According to DFT (LDA), tetragonal TiPtAl2 (space group No. 123) has a V/N of 14.7 Å^3/atom.
At the DFT-HSE06 level, tetragonal SrCo2In2 (space group No. 139) (same cell size and shape as SrIr2In2) (remark: doubtful) shows a lowest zone-centre optic mode frequency (negative when imaginary) of 43.84 cm^-1.
According to HSE12s+SOC, Ti2Zr3WC3 (space group P3m1) (on the lattice of Ti2Ta3WC3) has a calculated bandgap energy of 0.00 eV.
According to PET-OMAD-S (machine-learned potential), MoSi2-type Au2Al (remark: without LO-TO splitting) has a highest-frequency Γ mode without LO–TO splitting of 194 cm^-1.
At the r2SCAN+SOC level, tetragonal Ta4Nb2MoW5 (space group No. 107) (remark: doubtful: it includes the strain energy of another functional's geometry) shows an E_f of -0.09 eV/atom.
According to DFT (LDA), tetragonal Pb3SnSeTe3 (space group No. 123) has a single-crystal elastic constant C44 of 15.95 GPa, a VRH Poisson's ratio of 0.253, an aggregate compressional wave velocity V_P of 3.372 km/s, a transverse wave speed c_T in a polycrystalline solid of 1.938 km/s and a θ_D from elastic constants of 204.1 K.
According to DFT (LDA), RbNaMg2As2 (space group P4mm) has a harmonic mean of the directional hole effective masses of 0.578 m_0.
At the PBEsol+SOC level, HfTi3P2 (space group I4mm) shows a calculated bandgap energy of 0.00 eV.
According to DFT-r2SCAN, Ti2N (space group Pmmn) (on the lattice of Mo2N) has a mean nearest-neighbour distance of 2.038 angstrom and a mean first-shell distance at the Ti site of 2.058 angstrom.
At the mBEEF level, SrCa4Bi2O2 (space group Pmm2) shows a V/N of 25.7 Å^3/atom.
According to MACE-MPA-0 (machine-learned potential), CuPd3Ni4 (space group R-3m) has a θ_D from elastic constants of 385.0 K.
At the DFT-r2SCAN level, trigonal GaAl3As2Sb2 (space group No. 156) ([0001]–[11-20] shear strain: +1.12%) (remark: without LO-TO splitting) shows a highest-frequency Γ mode without LO–TO splitting of 364 cm^-1.
At the DFT (LDA) level, monoclinic Cu2InGaO4 (space group No. 10) shows a lowest zone-centre optic mode frequency (negative when imaginary) of 38.72 cm^-1.
According to WC, hexagonal Ti3Ir2CoAl3 (space group No. 189) has a total magnetic moment per atom of 0.04 Bohr magnetons per atom.
At the DFT-r2SCAN level, β-NbNO ((010) in-plane biaxial strain of +1.5%) (remark: without LO-TO splitting) shows a highest-frequency Γ mode without LO–TO splitting of 802 cm^-1.
According to DFT-PBEsol, tetragonal NiCu2Zn (space group No. 123) has a single-crystal elastic constant C33 of 228.5 GPa, a single-crystal elastic constant C44 of 105.9 GPa, a VRH Poisson's ratio of 0.311, an aggregate compressional wave velocity V_P of 5.398 km/s, a transverse wave speed c_T in a polycrystalline solid of 2.827 km/s and a θ_D from elastic constants of 417.9 K.